DFT results

With PBEsol, we obtain for Pb2Cd2S3Se (R-3m) a formation enthalpy of -0.53 eV atom⁻¹.
Calculations on Li2ZnSiS4 (I-4) with mBEEF yield a formation enthalpy of -1.17 eV atom⁻¹.